- amorphous SiO2 with 4.1 OH/nm², butyltrihydroxysilane adsorbed, 1.45 nm² of surface per supercell: r2SCAN+rVV10 (remark: one patch of a glass that a learned potential made; the slab has a lower form) change in the surface-normal dipole moment per cell on adsorption, positive if its positive end is on the vacuum side -0.02 e Å, ΔZPE for adsorption 0.11 eV, ΔS_ads (harmonic, 250 °C, 1 bar) -232 J/(mol K)
- clean W(110) surface, H2 adsorbed on a full inhibitor layer of aniline (bound by aniline → C6H6N* + ½ H2; 2.0 per nm²), 1.48 nm² of surface per supercell: r2SCAN+rVV10 (remark: includes a rearrangement of the surface; the adsorbed molecule has a nearly broken bond) change in the surface-normal dipole moment per cell on adsorption, positive if its positive end is on the vacuum side -0.11 e Å, adsorption-induced work function change 0.14 eV, ΔZPE for adsorption 0.11 eV, ΔS_ads (harmonic, 250 °C, 1 bar) -121 J/(mol K)
- bare Cu(111), TiBr4 adsorbed, 0.88 nm² cell: r2SCAN+rVV10 change in the surface-normal dipole moment per cell on adsorption, positive if its positive end is on the vacuum side 0.07 e Å, adsorption-induced work function change -0.14 eV, ΔZPE for adsorption -0.01 eV, ΔS_ads (harmonic, 250 °C, 1 bar) -173 J/(mol K)
- amorphous Si3N4, surface groups: 4.3 NH2/nm² + 4.3 NH/nm², TiI4 adsorbed, 1.16 nm² of surface per supercell: r2SCAN+rVV10 (remark: one patch of a glass that a learned potential made; the slab has a lower form) change in the surface-normal dipole moment per cell on adsorption, positive if its positive end is on the vacuum side -0.96 e Å, ΔZPE for adsorption 0.02 eV, ΔS_ads (harmonic, 250 °C, 1 bar) -194 J/(mol K)